First-principles data

At the HSE06 level, the F_O–Li_Ga center in monoclinic Ga2O3 (charge +1, spin 1, on the Ga site with 4 O at a mean 1.84 Å and the O site with 3 Ga at a mean 1.91 Å, about Cs symmetry) shows a net spin on all the F atoms of 0.00 electrons, a net spin on all the Ga atoms of -0.04 electrons, a net spin on all the Li atoms of -0.01 electrons and a net spin on all the O atoms of 2.04 electrons.